Computed values

| crystal | symmetry | method | result |
|---|---|---|---|
| β′-TiNi2Al | - | EAM (force field) | lowest optical phonon at the zone centre (negative if imaginary) 169.0 cm⁻¹ |
| Co5NiSi3 (cobalt nickel silicide) | Amm2, No. 38 | GGA-PBEsol | density of states within about 0.2 eV of the Fermi level 0.918 states/eV per atom; spin polarisation near the Fermi level -43.50 %; largest spin moment on one atom 0.941 μB |